Calculations on the reaction Ru(dmbd)(CO)3 → Ru(dmbd)(CO)2* + CO* (Ru(dmbd)(CO)3 = tricarbonyl(2,3-dimethylbutadiene)ruthenium) at a full inhibitor layer of bis(dimethylamino)dimethylsilane (bound by SiMe2(NMe2)2 → SiC6H17N2* + ½ H2; 1.9 per nm²) on Ru (0001), bare (1.57 nm² cell) with rev-vdW-DF2//r²SCAN+rVV10 (remark: not checked against measurements; the inhibitors move aside, over an unknown barrier) yield a reaction energy before product desorption, relative to the separated reactants of -1.84 eV.
Calculations on the P-N pair (P_Si–N_O) in α-quartz silica (charge 0, C1 symmetry, local vibrational mode: the 3rd highest of 3, in a phonon gap) with PBEsol at r²SCAN's lattice (remark: its lab check passed, but had no case like this) yield a harmonic frequency ω of 984 cm⁻¹.
With PBEsol, we obtain for Si-doped, O-deficient polar orthorhombic Pca2_1 HfO2 with Si on 3.12% of cation sites and uncompensated vacancies on 3.12% of O sites (stress-free, one quasi-random Hf31SiO62 cell, uniform polarization reversal with the polar and spacer layers swapping roles) (remark: not checked against measurements) an energy barrier for polarization reversal of 71.4 meV per formula unit, a ΔE between final and initial polarization states, E_final − E_initial, with dopants kept on their original sites of 33.1 meV per formula unit and a Ps along c (ΔP/2) of 50.4 μC cm⁻².
With rev-vdW-DF2, we obtain for CH3F/t-WSi2(112) (Si-terminated) an adsorbate C–H bond length of 1.10 Å and an adsorbate C–F bond length of 1.41 Å.
Calculations on the gas-phase abstraction Cu(iPr-amd) + OH → Cu(CH3CH(CH2)NC(CH3)NCH(CH3)CH3) + H2O (iPr-amd: N,N'-diisopropylacetamidinate) with ωB97M-V//ωB97X-D3(BJ) (remark: this method missed its lab check on activation energies) yield a 298 K activation enthalpy for the doublet channel measured from the separated-reactant asymptote of -76.8 kJ/mol.
Calculations on a Si3≡Si• dangling bond near the SiO2/Si(001) interface, model 3 (0.8 Å into the Si from interface 2, total charge -1, reaction: Si-H + H in a bond of the channel → bare Si + H2) with r2SCAN (remark: one path at one site in one model; the bonds that change differ from those named; the reactants have a lower arrangement; the same calculation in HSE06 missed its lab check) yield an energy of the initial state relative to the neutral dangling bond alone, H2 in the gas and an electron at the conduction edge of Si of 0.20 eV.
Calculations on Al/Ir-terminated IrAl(110) with one outermost Al atom replaced by Sb with rev-vdW-DF2 yield a z(Sb) − z(top atoms of clean surface) of 0.69 Å, an off-site relaxation distance of antimony of 0.69 Å, a d_min(Sb–Ir) of 2.74 Å, a d_min(Sb–Al) of 3.17 Å, a Bader charge on Sb of 0.44 e and a maximal displacement magnitude among host atoms of 0.10 Å.
Calculations on the gas-phase reaction Co(acac)(CO)2 → Co(CO)2 + acac (acac: acetylacetonato) with r²SCAN-D4//PBE0-D3(BJ) (remark: not checked against measurements; a ground state's spin is unsure) yield a bond strength as the dissociation enthalpy at T = 298 K of 362.5 kJ/mol.